Formula  Symmetry  Case  Method  Average Mössbauer isomer shift (IS) referenced to ruthenium metal [mm/s]
Sc5VRu6  Cmmm  99Ru Mössbauer spectrum  r2SCAN  -0.08
ScV2Ru3  P4/mmm  99Ru Mössbauer spectrum  r2SCAN  0.03
MgRu6As4  P-6m2  99Ru Mössbauer spectrum  r2SCAN  -0.58
Sm2Ru3Si5  P4/mnc  99Ru Mössbauer spectrum  r2SCAN  -0.32
Ta6CoRu5  C2/m  99Ru Mössbauer spectrum  r2SCAN  0.04
RuPS  P21  99Ru Mössbauer spectrum  r2SCAN  -0.30
ZrV2Ru5B2  P4/mbm  99Ru Mössbauer spectrum  r2SCAN  -0.14
Ca8Ru3N8  C2/m  99Ru Mössbauer spectrum  r2SCAN  0.36
Sr3RuO6  P1  99Ru Mössbauer spectrum  r2SCAN  0.33
Sc4Ru5Sn  P4/mmm  99Ru Mössbauer spectrum  r2SCAN  -0.27
BiRuO5  P1  99Ru Mössbauer spectrum  r2SCAN+rVV10  0.57
Sc4WRu5  P4/mmm  99Ru Mössbauer spectrum  r2SCAN  -0.09
Y3Ru3Zn8  Immm  99Ru Mössbauer spectrum  r2SCAN  -0.17
ZrNb3Ru4  Pmmm  99Ru Mössbauer spectrum  r2SCAN  0.01
Ta2Ru3Sn2  R3m  99Ru Mössbauer spectrum  r2SCAN  -0.33
ScRu3Al2  Cmmm  99Ru Mössbauer spectrum  r2SCAN  -0.33
La2Ru3RhSi4  P-4m2  99Ru Mössbauer spectrum  r2SCAN  -0.29
Ru9Al3B8  P-62m  99Ru Mössbauer spectrum  r2SCAN  -0.41
Ta6CrRu3  P21/m  99Ru Mössbauer spectrum  r2SCAN  0.00
Ru3P2  P-3m1  99Ru Mössbauer spectrum  r2SCAN  -0.50
MnRu4Al5  P4/mmm  99Ru Mössbauer spectrum  r2SCAN  -0.41
Zr3Ru4Al  Pmmm  99Ru Mössbauer spectrum  r2SCAN  -0.18
Hf2TiRu3  P4/mmm  99Ru Mössbauer spectrum  r2SCAN  -0.06
Sr16Ru15O48  P-1  99Ru Mössbauer spectrum  r2SCAN  -0.26